rev-vdW-DF2 run on reaction CH3OH* → CH3* + OH* on Ru(0001) precovered with 1.3 dmbd per nm², 1.59 nm² cell, dmbd: 2,3-dimethylbutadiene (remark: this method missed its lab check on clean surfaces' barriers; only an estimate, as no saddle converged) finished: activation barrier relative to the adsorbed reactant = 1.22 eV, activation energy of the reverse reaction from the separately adsorbed products = 2.07 eV, transition-state level on the energy profile, with the gas-phase reactant as zero = 0.58 eV
RPBE at r2SCAN's lattice run on HfO2 (Pca2_1), nearest-neighbor Ta_Hf–C_O pair, charge state -3, 4-fold coordinated O site, C1 symmetry finished: C–Ta bond length at the defect = 1.978 Å